Simulation summary

We ran r2SCAN on the (101) surface of Zr2TiZn3 in P4/mmm (12.2 Å film) and found that its specific surface energy is 2.07 J/m2.
When the (11-20) CdMgSeTe surface in R3m (11.0 Å film) is calculated with PET-MAD-S 1.6 (machine-learned potential), the specific surface energy is 0.35 J/m2.
We ran PBEsol on the (11-20) Ba2SeTe surface in R-3m (19.0 Å film) and found that its specific surface energy is 0.59 J/m2.
We ran r2SCAN on the (110) surface of MgIn2Ga in I-4m2 (8.8 Å film) and found that its specific surface energy is 0.56 J/m2.
When the (001) surface of CsVSe2 in C2/c (5.3 Å film) is calculated with r2SCAN, the specific surface energy is 0.45 J/m2.
When the (10-11) Zn2Au2Pd surface in R-3m (10.8 Å film) is calculated with r2SCAN, the specific surface energy is 1.29 J/m2.
We ran LDA on the (11-20) surface of AgCu2 in P-3m1 (4.0 Å film) and found that its specific surface energy is 1.94 J/m2.
We ran HSE06 on the (100) surface of Fe5B2 in Cmmm (5.8 Å film) (remark: doubtful: it includes the strain energy of another functional's geometry) and found that its specific surface energy is 2.67 J/m2.
We ran r2SCAN on the (010) surface of Zr2CoSi2 in C2/m (7.7 Å film) and found that its specific surface energy is 2.54 J/m2.
We ran PBEsol on the (10-10) Ag3Pd2Mg3 surface in P-62m (18.8 Å film) and found that its specific surface energy is 1.35 J/m2.
We ran PET-OMat-S (machine-learned potential) on the (11-20) InTi2N surface in R-3m (6.1 Å film) and found that its specific surface energy is 1.73 J/m2.
When the (10-11) Ni2PtCo2 surface in R-3m (4.4 Å film) is calculated with PET-OMat-S (machine-learned potential), the specific surface energy is 2.11 J/m2.
When the (11-20) Au2ScYGe2 surface in P3m1 (6.5 Å film) is calculated with PBEsol, the specific surface energy is 1.49 J/m2.
When the (010) surface of Ag5Cu4 in Fmmm (8.1 Å film) is calculated with MEAM (force field), the specific surface energy is 1.04 J/m2.
When the (101) PtMo4Ta5 surface in P4/mmm (12.6 Å film) is calculated with PET-MAD-S 1.6 (machine-learned potential), the specific surface energy is 3.21 J/m2.
We ran r2SCAN on the (010) SnPb4Se2Te3 surface in Cm (6.7 Å film) and found that its specific surface energy is 0.40 J/m2.
We ran r2SCAN on the (10-11) surface of MgIn6Sn2 in P-3m1 (8.2 Å film) (remark: doubtful: it includes the strain energy of another functional's geometry) and found that its specific surface energy is 0.28 J/m2.
We ran rMS-RPBEl on the (101) surface of MgZr2Ir3 in P4/mmm (12.4 Å film) (remark: doubtful: it includes the strain energy of another functional's geometry) and found that its specific surface energy is 2.28 J/m2.
We ran BEEF-vdW on the (100) AuCoBaP surface in P4/nmm (3.8 Å film) (remark: doubtful: it includes the strain energy of another functional's geometry) and found that its specific surface energy is 0.85 J/m2.
When the (110) RuNb2Ta2 surface in I4/mmm (6.8 Å film) is calculated with SevenNet-l3i5 (machine-learned potential), the specific surface energy is 2.02 J/m2.
We ran PET-OMat-S (machine-learned potential) on the (100) Al4Ti2Y surface in I4/mmm (6.8 Å film) and found that its specific surface energy is 1.64 J/m2.
When the (110) surface of LaSc2Ni in P4/mmm (6.9 Å film) is calculated with PBEsol, the specific surface energy is 1.16 J/m2.
When the (10-10) Zn3Cu2Au3 surface in P-62m (18.1 Å film) is calculated with r2SCAN, the specific surface energy is 1.10 J/m2.
We ran r2SCAN on the (001) Pt2Ru surface in I4/mmm (5.8 Å film) and found that its specific surface energy is 1.82 J/m2.
We ran HSE06 on the (110) chalcopyrite zinc tin nitride surface (5.0 Å film) and found that its specific surface energy is 1.69 J/m2.
When the (100) Al2ScSi surface in I-4m2 (3.9 Å film) is calculated with HISS (remark: doubtful: it includes the strain energy of another functional's geometry), the specific surface energy is 1.31 J/m2.
We ran r2SCAN+rVV10 on the (010) LiPoO2Br surface in P21/m (4.1 Å film) and found that its specific surface energy is 0.48 J/m2.
When the (110) CoTa8 surface in I4/mmm (20.3 Å film) is calculated with HISS (remark: doubtful: it includes the strain energy of another functional's geometry), the specific surface energy is 2.90 J/m2.
When the (10-10) BiAu surface in P63/mmc (11.9 Å film) is calculated with HSE06 (remark: doubtful: it includes the strain energy of another functional's geometry), the specific surface energy is 0.39 J/m2.
When the (11-20) AlAuSr2 surface in R3m (6.7 Å film) is calculated with PET-MAD-S 1.6 (machine-learned potential), the specific surface energy is 0.69 J/m2.
We ran MS1 on the (110) Zn2HfSc surface in P4/mmm (9.2 Å film) (remark: doubtful: it includes the strain energy of another functional's geometry) and found that its specific surface energy is 1.56 J/m2.
We ran vdW-DF2 on the (110) Al2Cu2Co surface in I4mm (8.4 Å film) (remark: doubtful: it includes the strain energy of another functional's geometry) and found that its specific surface energy is 0.84 J/m2.